OH-terminated anatase TiO₂(001) (4.7 terminal OH nm⁻²), Ti atom (in HI2OTi; bonded to O and 2 I, and to 2 O of the surface) of the adsorbed product of the step O-TiI3* + H2O → O-TiI2(OH)* + HI (earlier: TiI4 binds at O-H and loses I as HI), coverage 0.78 per nm² | PBEsol ΔSCF on r2SCAN+rVV10 geometries (remark: its lab check passed, but had no case like this; the real surface's full reconstruction is left out; the product may have lower forms; less sure for a transition metal in a compound) | ΔBE(Ti 2p3/2) vs. the substrate peak -0.74 eV
clean TiN(100) surface, surface Ti atom (bonded to 5 N, and to C of the adsorbate; 0.1 Å below the adsorbate-free surface's top heavy atom) beside intact adsorbed CF2, coverage 0.86 per nm² | PBEsol ΔSCF on r2SCAN+rVV10 geometries (remark: its lab check passed, but had no case like this) | ΔBE(Ti 2p3/2) vs. the substrate peak 0.03 eV
TiSi₂(001) (Strukturbericht C54, clean surface), surface Ti atom (bonded to 6 Si, and to O of the adsorbate; level with the adsorbate-free surface's top heavy atom) beside reacted SOCl2 (split into S (on Si and Ti), O (on Si and Ti) and 2 × Cl (on Ti)), coverage 0.64 per nm² | r2SCAN ΔSCF on r2SCAN+rVV10 geometries (remark: its lab check passed, but had no case like this; the thin slab distorts; the surface is metastable, as it has a lower form; other products may be lower) | ΔBE(Ti 2p3/2) vs. the substrate peak 0.81 eV | initial-state component of the Ti 2p3/2 binding energy shift with respect to the substrate line 1.11 eV | core-hole screening contribution to the Ti 2p3/2 BE shift relative to the substrate signal -0.30 eV